{"compound": "VTl₂CS (11-20)", "space_group": "#187", "system": "3.5 Å film", "method": "PBEsol", "EA [eV]": 3.27}
{"compound": "SnTiSr₂O₆ (100)", "space_group": "#87", "system": "5.6 Å film", "method": "PBEsol", "EA [eV]": 2.41}